B3LYP-D4/C-PCM with 12 explicit outer waters gives [Ir(NH3)2(H2O)4]3+ in water (octahedral, singlet) a ⟨r(Ir–NH₃)⟩ of 2.061 Å, an average iridium–water bond length of 2.091 Å, a H-bond count with outer waters (solute as donor) of 10 and a no. of H-bonds accepted from outer H₂O of 3.
B3LYP-D4/C-PCM with 12 explicit outer waters gives [Ir(NH3)6]3+ in water (octahedral, singlet) a ⟨r(Ir–NH₃)⟩ of 2.107 Å, a H-bond count with outer waters (solute as donor) of 12 and a no. of H-bonds accepted from outer H₂O of 0.00.